Calculations on tetragonal Pb2MnReO6 (lead manganese rhenium oxide) in I4mm, #107 with r²SCAN+U yield a formation energy of -1.70 eV per atom.

With r²SCAN+rVV10, we obtain for monoclinic AlSrSiN3 in P21, #4 a calculated band gap of 3.84 eV.

With r²SCAN+rVV10, we obtain for monoclinic AgCdInS3 (silver cadmium indium sulfide) in Cm, #8 a net magnetic moment of 0.00 μB per atom.

Calculations on rhombohedral Sr2AsI in R-3m, #166 with r²SCAN+rVV10 yield a net magnetic moment of 0.00 μB per atom.